Simulation summary

CaNb2Ir2 (I4/mmm) by GGA-PBEsol => density of states within about 0.2 eV of the Fermi level 0.526 states/eV per atom, shear modulus (Hill average) 53.62 GPa, Young's modulus (Hill average) 144.7 GPa, elastic constant C11 242.4 GPa, elastic constant C12 127.2 GPa, elastic constant C13 120.3 GPa
FeN4 (P-1), -1% biaxial strain in the (001) plane by r²SCAN => density of states within about 0.2 eV of the Fermi level 0.168 states/eV per atom, largest spin moment on one atom 0.000 μB, energy relative to the unstrained cell 3.052 meV/atom, mean in-plane stress, positive in tension -6.662 GPa
HfAgCu (I4mm) by PBEsol+SOC => density of states within about 0.2 eV of the Fermi level 0.576 states/eV per atom
Y2SnSe (R-3m) by SCAN+rVV10 => density of states within about 0.2 eV of the Fermi level 0.364 states/eV per atom, mean Fermi velocity 4.583 10⁵ m/s
ScTiPt2 (P4/mmm) by r2SCAN+rVV10 => density of states within about 0.2 eV of the Fermi level 0.838 states/eV per atom, mean Fermi velocity 4.036 10⁵ m/s
Mg2Y (P6/mmm) by r²SCAN => density of states within about 0.2 eV of the Fermi level 0.871 states/eV per atom, mean Fermi velocity 4.226 10⁵ m/s, Drude plasma energy (mean over directions) 4.583 eV, Drude plasma energy (in the basal plane) 4.003 eV, Drude plasma energy (along c) 5.565 eV, resistivity times mean free path, ρλ (mean over directions) 13.18 10⁻¹⁶ Ω m²
WMoPt2 (P4/mmm) by r²SCAN => density of states within about 0.2 eV of the Fermi level 0.782 states/eV per atom, mean Fermi velocity 4.346 10⁵ m/s, Drude plasma energy (mean over directions) 6.265 eV, Drude plasma energy (in the basal plane) 6.686 eV, Drude plasma energy (along c) 5.324 eV, resistivity times mean free path, ρλ (mean over directions) 7.935 10⁻¹⁶ Ω m²
Al2In (Pmmn) by DFT-LDA => density of states within about 0.2 eV of the Fermi level 0.445 states/eV per atom
LaYPt2 (Amm2) by DFT-LDA => density of states within about 0.2 eV of the Fermi level 0.674 states/eV per atom, mean Fermi velocity 4.810 10⁵ m/s
Ag2CuIn (I4/mmm) by HSE => density of states within about 0.2 eV of the Fermi level 0.268 states/eV per atom
Ga2C (P63/mmc) by GGA-PBEsol => density of states within about 0.2 eV of the Fermi level 0.097 states/eV per atom
RuRh3Al4 (Pmmm) by WC => density of states within about 0.2 eV of the Fermi level 0.178 states/eV per atom